crystal, symmetry, case, theory, remark, result
BaSrAu2P2, I-4m2, 1 + 1 superlattice, PBEsol, -, density of states within about 0.4 eV of the Fermi energy 0.291 states/eV per atom
CrNi4, I4/m, -, r²SCAN, -, mean atomic volume 10 Å3/atom
SrNiRuSi2, I-4m2, -, TM, -, density of states within about 0.4 eV of the Fermi energy 0.431 states/eV per atom
Ag2InGaO4, P2/m, (1+1) SL, WC, -, electron effective mass m* 0.29 m_e
Al2SbAs, P-421m, 2 + 2 superlattice, EV93, -, electron effective mass m* 0.28 m_e
Sc2HfTiRu2Co2, P4mm, (1+1) SL, PBEsol, -, mean atomic volume 15 Å3/atom
AgInSeS, R-3m, (2+2) SL, PBEsol, "doubtful: the average over energy may be far from the value at the Fermi level itself, and can even change the other way", density of states within about 0.4 eV of the Fermi energy 0.311 states/eV per atom
CoNiGa2, P4/mmm, (2+2) SL, r²SCAN, -, calculated band gap 0.0 eV